Calculated properties

When Tl₂PrLi in R3̄m, rhombohedral (biaxial ε_∥ = -3.6%, (101̄0) plane) is calculated with MACE-MPA-0 (machine-learned potential), the E(ε) − E(0) is 9.008 meV atom⁻¹ and the avg. in-plane stress (+ = tension) is -0.939 GPa.
When Cr₂ZrHf₂N₅ in I4/mmm, tetragonal is calculated with PBE, the mean atomic volume is 11 Å³/atom.